Simulation summary

Compound; Case; Method; Bond length Li-O (the shortest at the defect) [Å]; Net spin moment [μB]
baddeleyite-type hafnium dioxide; substitutional Li on the Hf site (Li_Hf), C1 geometry, q = -3; r2SCAN; 1.937; 0